Computed values

G0W0@ωB97X-D3(BJ)//ωB97X-D3(BJ) predicts that gaseous Si(OMe)2(OiPr) (name: isopropoxodimethoxosilicon) (remark: not checked against measurements) has a binding energy of occupied level 1, counted from the highest, with levels of like energy grouped of 7.9 eV, a binding energy of occupied level 2, counted from the highest, with levels of like energy grouped of 10.8 eV, a binding energy of occupied level 3, counted from the highest, with levels of like energy grouped of 11.1 eV, a binding energy of occupied level 4, counted from the highest, with levels of like energy grouped of 11.5 eV, a binding energy of occupied level 5, counted from the highest, with levels of like energy grouped of 11.7 eV and a binding energy of occupied level 6, counted from the highest, with levels of like energy grouped of 11.9 eV.